Compound & System & Theory & Remark & Result \\
\hline
Si(100)-(2×1), with one H on each dimer atom & etch step Cl2(g) → Cl (held as an anion, near the surface but with no covalent bond to it) + Cl (on its neighbour Si), with the surface's Si-Si parted (the first reaction of Cl2 near the Si-Si back bond of (*Si)2(*SiH)SiCl), 1.18 nm² cell & r²SCAN+rVV10 & a structure isn't fully relaxed & zero-point correction to the activation barrier from the adsorbed state -0.02 eV; ZPE(TS) − ZPE(separated reactants) -0.01 eV; ZPE correction to E$_{ads}$ before reaction 0.01 eV; ZPVE correction to ΔE$_{rxn}$ (product relative to separated reactants) 0.01 eV \\
hydroxylated (101) face of α-cristobalite (SiO$_2$) bearing 4.9 Q³ silanols per nm² & etch step (*O)Si(OH)3 + H3PO4(g) → *OH + Si(OH)3(OPO(OH)2)(g) (H3PO4 breaking the last Si-O back bond; once the site has reacted with 2 H2O), supercell cross-section 1.63 nm² & r²SCAN+rVV10 & the saddle covers only part of the step & ZPE correction to the activation energy from the adsorbed state -0.02 eV; ZPE correction to E$_{TS}$ (referenced to the separated reactants) 0.05 eV \\